According to GGA-PBEsol, the trigonal lithium hexafluoroplumbate(11-20) surface in P-31m, No. 162 (5.0 Å thick) has a mean distance to the nearest neighbour of 1.937 Å, a distance between the film's outermost nuclei of 3.787 Å and a shortest distance between two atoms of 1.871 Å.

At the r²SCAN level, the tetragonal TaW₆(001) surface in I4/mmm, No. 139 (11.1 Å thick) shows a mean distance to the nearest neighbour of 2.701 Å, a distance between the film's outermost nuclei of 9.268 Å and a shortest distance between two atoms of 2.650 Å.

At the r²SCAN level, the (110) surface of Fe3PtNi2 in P4/mmm (7.3 Å film) shows a mean distance to the nearest neighbour of 2.467 Å, a distance between the film's outermost nuclei of 5.805 Å and a shortest distance between two atoms of 2.385 Å.

According to r²SCAN, the (100) surface of Ga2BN3 in Imm2 (5.9 Å film) has a mean distance to the nearest neighbour of 1.636 Å, a distance between the film's outermost nuclei of 4.433 Å and a shortest distance between two atoms of 1.457 Å.

At the r²SCAN level, the monoclinic Pb₄Cd₂S₃Se₃(010) surface in C2/m, No. 12 (6.2 Å thick) shows a mean distance to the nearest neighbour of 2.793 Å, a distance between the film's outermost nuclei of 3.978 Å and a shortest distance between two atoms of 2.728 Å.

According to r²SCAN, the (100) surface of HfCoGe2 in P4/nmm (11.3 Å film) has a mean distance to the nearest neighbour of 2.475 Å, a distance between the film's outermost nuclei of 9.948 Å and a shortest distance between two atoms of 2.239 Å.

According to r²SCAN, the hexagonal Zr₂TiN(10-10) surface in P6₃/mmc, No. 194 (11.0 Å thick) has a mean distance to the nearest neighbour of 2.361 Å, a distance between the film's outermost nuclei of 9.615 Å and a shortest distance between two atoms of 2.181 Å.

According to r²SCAN, the hexagonal Ca₃IrIn₃Ge₂(10-10) surface in P-62m, No. 189 (6.3 Å thick) has a mean distance to the nearest neighbour of 2.888 Å, a distance between the film's outermost nuclei of 5.134 Å and a shortest distance between two atoms of 2.821 Å.

At the GGA-PBEsol level, a film with its surfaces parallel to the (001) planes of Au₆Cu₅In (t_film ≈ 13 Å, surface ∥ parent {110}_cubic, outermost Au → Pt) shows a mean distance to the nearest neighbour of 2.632 Å, a height between the outermost atoms of 11.21 Å and a distance from a replaced site to the nearest atom of the rest of the film of 2.610 Å.

According to HSE06+D3, a free-standing 2D crystal of monoclinic Mo₂SSeTe₂ in Cm, No. 8 (4-layer-thick film) has a mean distance to the nearest neighbour of 2.506 Å, a height between the outermost atoms of 24.33 Å and a mean spacing of the layers of 6.847 Å.

At the HSE level, the monoclinic Sr₂ZnO₃(001) surface in C2/c, No. 15 (5.9 Å thick) shows a mean distance to the nearest neighbour of 2.078 Å, a distance between the film's outermost nuclei of 4.938 Å and a shortest distance between two atoms of 1.902 Å.

According to GGA-PBEsol, the (100) surface of Fe2Pd6Cu in Fmmm (5.8 Å film) has a mean distance to the nearest neighbour of 2.533 Å, a distance between the film's outermost nuclei of 3.910 Å and a shortest distance between two atoms of 2.515 Å.

According to r²SCAN, the orthorhombic Y₂GeSb(001) surface in Cmcm, No. 63 (4.1 Å thick) has a mean distance to the nearest neighbour of 2.846 Å, a distance between the film's outermost nuclei of 2.819 Å and a shortest distance between two atoms of 2.595 Å.

At the r²SCAN level, the trigonal Cd₂SnS₂Se(11-20) surface in P3m1, No. 156 (9.9 Å thick) shows a mean distance to the nearest neighbour of 2.590 Å, a distance between the film's outermost nuclei of 8.838 Å and a shortest distance between two atoms of 2.498 Å.

According to HSE, the tetragonal ordered Mg₀.₆Hg₀.₄Se(100) surface in I-4m2, No. 119 (8.5 Å thick) has a mean distance to the nearest neighbour of 2.548 Å, a distance between the film's outermost nuclei of 6.953 Å and a shortest distance between two atoms of 2.502 Å.

At the r²SCAN level, the (100) surface of PdCuGa in I4mm (6.2 Å film) shows a mean distance to the nearest neighbour of 2.484 Å, a distance between the film's outermost nuclei of 4.596 Å and a shortest distance between two atoms of 2.449 Å.

At the HSE06+D3 level, a free-standing 2D crystal of rhombohedral magnesium telluride in R-3m, No. 166 (2-layer-thick film) shows a mean distance to the nearest neighbour of 2.778 Å, a height between the outermost atoms of 10.84 Å and a mean spacing of the layers of 7.169 Å.

At the HSE level, the orthorhombic AgCoF₄(010) surface in Cmmm, No. 65 (7.2 Å thick) (remark: not the ground state) shows a mean distance to the nearest neighbour of 1.988 Å, a distance between the film's outermost nuclei of 6.475 Å and a shortest distance between two atoms of 1.841 Å.

At the r²SCAN level, the hexagonal YNi₆Ge₆(10-11) surface in P6/mmm, No. 191 (7.7 Å thick) shows a mean distance to the nearest neighbour of 2.430 Å, a distance between the film's outermost nuclei of 6.435 Å and a shortest distance between two atoms of 2.339 Å.

At the r²SCAN level, the trigonal ZrMo₂SiC₄(11-20) surface in P3m1, No. 156 (6.8 Å thick) shows a mean distance to the nearest neighbour of 1.932 Å, a distance between the film's outermost nuclei of 5.504 Å and a shortest distance between two atoms of 1.785 Å.

At the GGA-PBEsol level, the orthorhombic Fe₅Pt₄Ni(110) surface in Pmmm, No. 47 (8.6 Å thick) shows a mean distance to the nearest neighbour of 2.540 Å, a distance between the film's outermost nuclei of 6.537 Å and a shortest distance between two atoms of 2.410 Å.

At the r²SCAN level, the tetragonal Y₃Ag₂In(110) surface in P4/mmm, No. 123 (7.6 Å thick) shows a mean distance to the nearest neighbour of 3.082 Å, a distance between the film's outermost nuclei of 5.345 Å and a shortest distance between two atoms of 2.944 Å.

According to r²SCAN, the B19 WIr(001) surface (14.4 Å thick) has a mean distance to the nearest neighbour of 2.712 Å, a distance between the film's outermost nuclei of 12.62 Å and a shortest distance between two atoms of 2.688 Å.